DFT results

1. orthorhombic AuCuSn$_{2}$ (Pmma), +3% uniaxial strain along [010]: PBE longest distance from Au to its first shell of neighbours 2.948 Å, mean transverse strain -1.189 %